Computed values

[HISS] low-density a-InGaZnO4 (5.53 g/cm³) with interstitial O, at a site where it rests at charge 0 as a peroxide ion, with O bonded to Ga at 1.86 Å, and O bonded to Zn at 2.12 Å, Zn at 2.14 Å, In at 2.22 Å (remark: a learned potential made the glass; not checked against measurements, and a related check on crystals missed; one site in one model): (0/2−) defect level below the bottom of the conduction band = 1.01 eV, (0/2−) defect level above the top of the valence band = 2.55 eV